Compound, Symmetry, Case, Theory, Result
BeMgTe2, #33, temperature: 300, HSE, "lattice thermal conductivity along the c axis at 300 K (BTE, HSE06) 13.87 W/(m·K); increase in lattice thermal conductivity on isotopic purification at 300 K (HSE06) 13.1 %"
WNb4Ti2Al4Li4O25, #1, -, r²SCAN, mean atomic volume 11.4 A^3/atom
Hf4Ta2C5, R-3m, -, r2SCAN+D4, total magnetic moment per atom 0.00 μB/atom
Zn3Ge2Te5, R3m, -, r2SCAN+rVV10, volumetric mass density 5.83 g/cm3; decomposition energy ΔE_d (compound minus competing phases) 37 meV/atom